Computed values

* Ag4 Pt1 Sn1 (C2/m): DFT-HSE06 (remark: without LO-TO splitting) highest phonon wavenumber at q = 0 (without LO–TO splitting) 174 cm-1